First-principles data

K<sub>2</sub>TmCO<sub>7</sub>P [P2<sub>1</sub>/m]
functional: r²SCAN
energy separation between the two highest valence bands: 0.00 eV

CsAlBP<sub>2</sub>O<sub>9</sub>H [P2<sub>1</sub>/c]
functional: r²SCAN
effective mass of electrons at an angle of 18° to the crystallographic c axis: 0.61 mₑ
m<sub>e</sub>* along b: 0.68 mₑ
effective mass of conduction electrons along a direction inclined 18° to the reciprocal lattice vector a*: 0.69 mₑ

V<sub>2</sub>PaErO<sub>8</sub> [I-4]
functional: r²SCAN
remark: 4f levels left out
energy above the ground-state hull: 60 meV atom⁻¹
calculated density: 7.42 g/cc
M<sub>tot</sub> (excl. 4f): 2 μB per formula unit

Cu2MgF8 [P21/c]
functional: r²SCAN
energy above the ground-state hull: 103 meV atom⁻¹
cohesive energy (E<sub>coh</sub>): 3.66 eV/atom
calculated density: 3.85 g/cc

TlCs<sub>2</sub>Cl<sub>3</sub> [R-3c]
functional: r2SCAN+rVV10
n(Cs 5p) per atom summed over filled states: 6.0
VBM-referenced center of mass of the occupied Cs 5p partial DOS: -7.00 eV
n(Tl 6s) per atom summed over filled states: 1.9
VBM-referenced center of mass of the occupied Tl 6s partial DOS: -3.57 eV
n(Tl 6p) per atom summed over filled states: 0.7
n(Cl 3p) per atom summed over filled states: 5.7

InSrNaBr<sub>4</sub> [Imma]
functional: r2SCAN+rVV10
electron effective mass m<sub>e</sub>* along the a direction: 1.1 mₑ
m<sub>e</sub>* along b: 1.4 mₑ
c-axis electron effective mass: 1.8 mₑ

VTiSe<sub>4</sub> [P2/m]
functional: r2SCAN+rVV10
single-crystal elastic constant C44: 14.9 GPa
single-crystal elastic constant C55: 15.4 GPa
single-crystal elastic constant C66: 38.1 GPa
single-crystal elastic constant C15: -4.8 GPa
single-crystal elastic constant C25: 4.7 GPa
single-crystal elastic constant C35: 0.1 GPa

GaZrCo<sub>2</sub> [P6<sub>3</sub>/mmc]
functional: r²SCAN
calculated VBM–CBM gap: 0.0 eV

GaCuNb<sub>2</sub> [P4/mmm]
functional: r²SCAN
average QTAIM charge of Nb: 0.66 e
average QTAIM charge of Cu: -0.69 e
average QTAIM charge of Ga: -0.63 e

CdBO2(OH) [P21/c]
functional: r²SCAN
electron DOS mass m<sub>de</sub>: 0.45 mₑ
effective conduction band density of states (300 K): 7.5e+18 cm^-3
CB1–CB2 separation: 1.78 eV
m<sub>h</sub>*: 2.1 mₑ
density-of-states mass m<sub>d</sub>* for holes: 3.1 mₑ
effective DOS N<sub>v</sub> (T = 300 K): 1.4e+20 cm^-3

alpha-AgF2 [Pbca]
functional: r2SCAN shifted to the HSE06 gap
calculated onset energy in excess of the band gap E<sub>g</sub>: 0.10 eV
lowest photon energy with direct absorption coefficient α<sub>dir</sub> ≥ 10 μm⁻¹: 2.71 eV
direct absorption coefficient at 589 nm: 0.00 per μm
theoretical maximum power conversion efficiency of a 0.5 μm thick solar cell from direct absorption: 8.8 %

MgAu4Al [C2/m]
functional: r²SCAN
bulk resistivity times mean free path along the axis where the product is largest: 12.4 ×10⁻¹⁶ Ω m²

KBS4O14 [Cc]
functional: r2SCAN shifted to the HSE06 gap
long-wavelength index of refraction: 1.53
optical permittivity ε<sub>opt</sub>: 2.34
optical constant n at 589 nm: 1.54
long-wavelength birefringence: 0.014
Δn at 589 nm: 0.015
reciprocal dispersive power: 80

Al<sub>2</sub>MnSeS<sub>3</sub> [P1]
functional: r²SCAN
EFG tensor eigenvalue V<sub>zz</sub> for Mn: 2.19 ×10²¹ V/m²
quadrupole asymmetry parameter for manganese: 0.57
magnitude of the Mn quadrupole coupling constant: 17.5 MHz
highest nuclear quadrupole resonance frequency of manganese: 4.96 MHz
EFG tensor eigenvalue V<sub>zz</sub> for Se: -13.6 ×10²¹ V/m²
quadrupole asymmetry parameter for selenium: 0.66

C<sub>9</sub>H<sub>12</sub>N<sub>2</sub>O<sub>3</sub>S [P-1]
functional: r2SCAN+rVV10
n(N 2p) per atom summed over filled states: 3.4
VBM-referenced center of mass of the occupied N 2p partial DOS: -4.36 eV
n(S 3p) per atom summed over filled states: 2.7
VBM-referenced center of mass of the occupied S 3p partial DOS: -4.82 eV

Ba5AgSi2 [I4/mcm]
functional: r²SCAN
Ba 5d contribution to N(E<sub>F</sub>) in states per eV per Ba atom: 0.59
Ag 4d contribution to N(E<sub>F</sub>) in states per eV per Ag atom: 0.011
Si 3p contribution to N(E<sub>F</sub>) in states per eV per Si atom: 0.44